{"compound": "Al5P3As2", "space_group": "R3m", "system": "tin-for-arsenic substitution (site 1 of 2), 1 out of 6", "method": "r2SCAN meta-GGA", "remark": "doubtful: the moment doesn't fit the electron count, so bands are partly filled on this k-mesh", "total spin moment ms of the cell [Bohr magnetons]": 0.556, "highest spin magnetic moment among all atomic sites [Bohr magnetons]": 0.134}
{"compound": "beta-NaFeO2-type lithium gallium selenide", "system": "iodine-for-selenium substitution (site 1 of 2), 1 out of 16", "method": "PBEsol+D3(BJ)", "total spin moment ms of the cell [Bohr magnetons]": 0.926, "highest spin magnetic moment among all atomic sites [Bohr magnetons]": 0.256}
{"compound": "brownmillerite Sr2In2O5", "space_group": "Ima2", "system": "P substituting for O (site 3 of 3), 5% P", "method": "DFT (PBEsol)", "total spin moment ms of the cell [Bohr magnetons]": 1, "highest spin magnetic moment among all atomic sites [Bohr magnetons]": 0.321}
{"compound": "Na4Br3Cl", "space_group": "Pm-3m", "system": "tellurium-for-bromine substitution, with 16.7% tellurium", "method": "DFT-LDA", "total spin moment ms of the cell [Bohr magnetons]": 1, "highest spin magnetic moment among all atomic sites [Bohr magnetons]": 0.473}